- carbon interstitial near the interface of nitrided SiO2 on polar 4H-SiC surfaces, 0.4 Å into the 4H-SiC from interface 1, the Si face, (0001), of 4H-SiC against nitrided SiO2, bonded to 4 Si at charge +2, bonded to 4 Si at charge -2: r2SCAN (remark: one site in one model; shallow levels aren't counted; the defect moves or rebonds away from this site) favoured charge state with the Fermi energy at the 4H-SiC VBM 1 e, thermodynamically stable charge state with the Fermi level at the 4H-SiC CBM -2 e